| Formula | Case | Method | Remark | Result |
|---|---|---|---|---|
| bare cobalt(0001) | reaction MoO2Br2 → MoO2Br* + Br*, 0.84 nm² surface unit cell | RPBE//r²SCAN+rVV10 | r2SCAN+rVV10 missed its lab check on barriers | energy of the transition state with respect to the separated reactants -0.75 eV |
| non-crystalline SiO2 with 4.1 surface OH groups per square nanometer | reaction O-[C4H12NSi]* + HfCl4 → O-HfCl3* + [C4H12NSi]Cl at a full inhibitor layer of bis(dimethylamino)dimethylsilane (bound by SiMe2(NMe2)2 + H* → SiC4H12N* + C2H7N; 2.1 per nm²), less one molecule per cell,, 1.45 nm² surface unit cell | rev-vdW-DF2//r²SCAN+rVV10 | not checked against measurements; one patch of a glass that a learned potential made; the reference layer relaxed to a lower form; the slab has a lower form | energy of the transition state with respect to the separated reactants 0.80 eV; ΔE‡ (from the adsorbed state) 1.62 eV; reaction energy with the products still adsorbed, referenced to the separated reactants -0.06 eV; energy of the separated products relative to the separated reactants 0.02 eV |
| non-crystalline Al2O3 with 7.2 surface OH groups per square nanometer | reaction MoCl5 → MoCl4* + Cl* at a full inhibitor layer of acetic acid (bound by AcOH + OH* → C2H3O2* + H2O; 5.4 per nm²), 1.11 nm² surface unit cell | optB88-vdW//r²SCAN+rVV10 | not checked against measurements; from a constrained structure, not a true saddle; one patch of a glass that a learned potential made; the reference layer relaxed to a lower form; the slab has a lower form | energy of the transition state with respect to the separated reactants 2.64 eV; ΔE‡ (from the adsorbed state) 3.88 eV; ΔETS, inhibited minus uninhibited surface, each at its best site 4.22 eV |
| amorphous HfO2 with 6.7 F per nm² | reaction BuSH → SBu* + H* (by S-H scission; BuSH = butanethiol), 1.19 nm² cell | HSE06-D3(BJ)//r²SCAN+rVV10 | r2SCAN+rVV10 missed its lab check on barriers; one patch of a glass that a learned potential made; the slab has a lower form | energy of the transition state with respect to the separated reactants -0.71 eV |